We ran rVV10 on trigonal Mg3Ir2ZnSi2 [P3m1] and found that its average DOS within approximately ±0.2 eV of the Fermi level is 0.227 states/eV per atom.
When A15 Mo3Ir (uniaxial [111] strain of -2%) is calculated with PBEsol, the average DOS within approximately ±0.2 eV of the Fermi level is 1.107 states/eV per atom, the E_strain is 5.181 meV atom⁻¹ and the uniaxial stress σ (positive in tension) is -5.446 GPa.
When CaAuAs [P-6m2] (+4.5% uniaxial strain along [1-100], other dimensions held) is calculated with optB88-vdW, the average DOS within approximately ±0.2 eV of the Fermi level is 0.271 states/eV per atom, the mean magnitude of the group velocity on the Fermi surface is 3.692 10⁵ m/s, the E_strain is 16.80 meV atom⁻¹ and the uniaxial stress σ (positive in tension) is 4.935 GPa.
When ZrVAl2 [P4/mmm] (on the lattice of TiVAl2) is calculated with HSE06, the average DOS within approximately ±0.2 eV of the Fermi level is 0.461 states/eV per atom and the mean magnitude of the group velocity on the Fermi surface is 4.690 10⁵ m/s.
When hexagonal WPtCu [P-6m2] is calculated with PBEsol, the average DOS within approximately ±0.2 eV of the Fermi level is 0.399 states/eV per atom, the mean magnitude of the group velocity on the Fermi surface is 5.734 10⁵ m/s, the G_Hill is 119.9 GPa, the Hill Young's modulus E_H is 314.9 GPa, the elastic stiffness constant C11 is 477.8 GPa and the elastic stiffness constant C12 is 226.2 GPa.
We ran TM on Bi2Te3-type In2Te3 [R-3m] (+4.5% uniaxial strain along [11-20], other dimensions held) and found that its average DOS within approximately ±0.2 eV of the Fermi level is 0.274 states/eV per atom.
We ran PBEsol on hexagonal Zr4AlC2Sb [P-6m2] and found that its average DOS within approximately ±0.2 eV of the Fermi level is 0.373 states/eV per atom, its G_Hill is 82.09 GPa, its Hill Young's modulus E_H is 205.3 GPa, its elastic stiffness constant C11 is 230.5 GPa, its elastic stiffness constant C12 is 88.40 GPa and its elastic stiffness constant C13 is 88.82 GPa.
When hexagonal WZrGe2 [P-6m2] is calculated with optB88-vdW (remark: doubtful), the average DOS within approximately ±0.2 eV of the Fermi level is 0.585 states/eV per atom.
When rhombohedral Ti3Nb3Ir2 [R32] is calculated with HSE06, the average DOS within approximately ±0.2 eV of the Fermi level is 0.526 states/eV per atom.
When cubic RuCuP [F-43m] (at the lattice parameters of RuPdP) is calculated with r2SCAN, the average DOS within approximately ±0.2 eV of the Fermi level is 0.513 states/eV per atom and the mean magnitude of the group velocity on the Fermi surface is 6.086 10⁵ m/s.
When orthorhombic PbSi3CGe3 [Amm2] is calculated with r2SCAN, the average DOS within approximately ±0.2 eV of the Fermi level is 0.236 states/eV per atom.
When orthorhombic Hf2TaTiN2 [Amm2] (at the lattice parameters of Hf2ZrTiN2) is calculated with r2SCAN+D3(BJ), the average DOS within approximately ±0.2 eV of the Fermi level is 0.403 states/eV per atom.
We ran r2SCAN on rhombohedral Mg2InN [R-3m] and found that its average DOS within approximately ±0.2 eV of the Fermi level is 0.223 states/eV per atom and its mean magnitude of the group velocity on the Fermi surface is 6.787 10⁵ m/s.
We ran OFR2 on trigonal InAl2P2Bi [P3m1] (at the lattice parameters of InAl2P2Sb) and found that its average DOS within approximately ±0.2 eV of the Fermi level is 0.202 states/eV per atom.
We ran LDA on tetragonal HfZr3Pd2 [P4mm] (under an applied pressure of 2 GPa) and found that its average DOS within approximately ±0.2 eV of the Fermi level is 0.655 states/eV per atom.
When rhombohedral In5N4P [R3m] (uniaxial [0001] strain of -2.25%) is calculated with HSE06, the average DOS within approximately ±0.2 eV of the Fermi level is 0.058 states/eV per atom, the E_strain is 5.129 meV atom⁻¹ and the uniaxial stress σ (positive in tension) is -4.197 GPa.